Within HLE16, the (010) surface of CdSnAsSb [Cc] (13.4 Å film) is found to have a theoretical smallest direct gap of 0.747 eV.

the Cd5S2Se3 (100) surface [I-4m2] (film thickness 8.5 Å) was studied in HSEsol, where its theoretical smallest direct gap equals 2.250 eV.

the YLaS3 (010) surface [P2_1/m] (film thickness 11.9 Å) was studied in HISS, where its theoretical smallest direct gap equals 2.721 eV.

Within hybrid DFT (HSE06), the ZnHgMg2Se4 (100) surface [I-42m] (film thickness 14.8 Å) is found to have a theoretical smallest direct gap of 2.186 eV.

Within rMS-RPBEl, GaCuOS [P2_1/c] is found to have a theoretical smallest direct gap of 0.161 eV.

The (11-20) surface of KBiSSe [R3m] (10.4 Å film) was studied in hybrid DFT (HSE06), where its theoretical smallest direct gap equals 2.025 eV.

the CdPb2SeTe2 (110) surface [C2/m] (film thickness 4.2 Å) was studied in hybrid DFT (HSE06), where its theoretical smallest direct gap equals 2.107 eV.

The (100) surface of Hg3STe2 [Cmc21] (20.0 Å film) was studied in DFT (LDA), where its theoretical smallest direct gap equals 0.350 eV.

Within DFT-PBEsol, the Y2MgTe4 (001) surface [C2/m] (film thickness 13.1 Å) (remark: doubtful: the gap is so narrow that the bands may be crossed or inverted) is found to have a theoretical smallest direct gap of 0.089 eV.

Cd5S4Se [R-3m] was studied in DFT (r2SCAN), where its theoretical smallest direct gap equals 0.721 eV.

Within PBEsol+D3, K2HOBr [P2_1/m] is found to have a theoretical smallest direct gap of 3.534 eV.

Within TM, a 2D slab of Ga2TeS [P-3m1] (2L) is found to have a theoretical smallest direct gap of 0.979 eV.

Experiment gives bulk GaAs0.5Sb0.5 (alloy, F-43m) a band gap of 0.81 eV. Within hybrid DFT (HSE06), the (010) surface of Ga2AsSb [Pmn21] (16.7 Å film) is found to have a theoretical smallest direct gap of 1.052 eV.

SnCdS2 [P6_3mc] was studied in hybrid DFT (HSE06), where its theoretical smallest direct gap equals 2.046 eV.

the GaHg2CsTe4 (001) surface [I222] (film thickness 9.4 Å) was studied in HSEsol, where its theoretical smallest direct gap equals 2.399 eV.

K2TeBr4I2 [C2/m] was studied in GAM, where its theoretical smallest direct gap equals 2.168 eV.